Computed values

At the r²SCAN on r²SCAN+rVV10 geometries level, a surface Si atom (bonded to 3 Si, and to N of the adsorbate; 0.5 Å below the adsorbate-free surface's top heavy atom) beside intact adsorbed benzotriazole on adsorbate-free Si(100) with buckled Si-Si dimers in a p(2×2) arrangement (adsorbed at a surface density of 0.85 × 10¹⁴ per cm²) shows a Bader charge of Si (ground state) of 0.24 e and a Bader charge of Si (with the core hole, counting its charge) of -0.57 e. At the r²SCAN on r²SCAN+rVV10 geometries level, a surface Si atom (bonded to 3 O, and to F of the adsorbate; 1.5 Å below the adsorbate-free surface's top heavy atom) beside reacted F2 (split into 2 × F (on Si)) on dehydrated a-SiO<sub>2</sub> (strained, exposed Si sites, 1.4 free OH nm⁻²) (adsorbed at a surface density of 0.69 × 10¹⁴ per cm²) (remark: one small patch, and a learned potential made the glass; the surface is metastable, as it has a lower form; other products may be lower) shows a Bader charge of Si (ground state) of 3.24 e and a Bader charge of Si (with the core hole, counting its charge) of 3.51 e.